| Formula | Space group | Method | Remark | Bulk modulus [GPa] |
|---|---|---|---|---|
| ordered TaGe0.25Si1.75 | P4mm, #99 | MACE-MPA-0 (machine-learned potential) | - | 175 |
| YNbO4 (yttrium niobate) | Cmmm, #65 | SevenNet-l3i5+D3(BJ) (machine-learned potential) | - | 174 |
| Sc3Pt2Mg | P4/mmm, #123 | MACE-MPA-0 (machine-learned potential) | - | 70 |
| Ta2WMo | P4/mmm | GGA-PBEsol | - | 255 |
| Ba2HfPdO6 | Fm-3m, #225 | PET-OMat-S+D3(BJ) (machine-learned potential) | - | 156 |
| ordered MgS0.8Te0.2 | I-4, #82 | GGA-PBEsol | - | 52 |
| BaSrAuBi | F-43m, #216 | GGA-PBEsol | - | 38 |
| WRu5Al4 | P4/mmm, #123 | HSE | - | 233 |
| ordered CdS0.6Te0.4 | I-4m2, #119 | rev-vdW-DF2 | - | 46 |
| ordered K0.5Rb1.5ZnSe2 | Cm, #8 | MACE-MPA-0+D3(BJ) (machine-learned potential) | - | 24 |
| Ti3Mo2 | R-3m, #166 | SevenNet-0 (machine-learned potential) | - | 173 |
| Sc3TiIr4 | P4/mmm, #123 | GGA-PBEsol | - | 189 |
| ordered K0.25Rb0.75BrF | Amm2, #38 | GGA-PBEsol | - | 22 |
| Mo4Ir3Pt | Fmm2 | SevenNet-l3i5 (machine-learned potential) | - | 303 |
| ordered Hf1.5Zr0.5InC | P3m1, #156 | MACE-MPA-0 (machine-learned potential) | - | 134 |
| CuAuSb4 | Fdd2, #43 | GGA-PBEsol | - | 80 |
| LaPdInGa2 | I-4m2, #119 | GGA-PBEsol | - | 92 |
| Al2BiSe | R-3m, #166 | PET-MAD-S 1.6 (machine-learned potential) | - | 65 |
| MnW3V8 | P-4m2, #115 | SevenNet-0 (machine-learned potential) | - | 214 |
| ordered Cd0.2Mg0.4Zn0.4S0.2Te0.8 | Cm, #8 | MACE-MPA-0 (machine-learned potential) | - | 42 |
| Sr2SCl2 | R-3m, #166 | LDA | - | 41 |
| CaIrRhO6 | P312 | GGA-PBEsol | - | 103 |
| MgPt4AgSb | P4/mmm, #123 | HSE | - | 165 |
| La2RuAgC | P4/mmm, #123 | SevenNet-0 (machine-learned potential) | - | 82 |
| Ca2AuAg | P4/mmm | GGA-PBEsol | - | 50 |
| SrNiAuZn2 | Cmcm, #63 | MACE-MPA-0 (machine-learned potential) | - | 63 |
| ordered In0.25Ga0.75Te0.25Se0.25S0.5 | Cm, #8 | HSE06+D3(BJ) | - | 34 |
| La4S2TeSeH4 | C2/m | HSE12 | - | 76 |
| CuFeI4 | I-4, #82 | MACE-MPA-0 (machine-learned potential) | not the ground state | 5 |
| Pb3Ge2Si | Imm2, #44 | GGA-PBEsol | - | 43 |
| MoPd5 | P-62m | PET-OMAD-S (machine-learned potential) | - | 224 |
| Ga4Al2BAs7 | R3m, #160 | PET-OMAD-S (machine-learned potential) | - | 70 |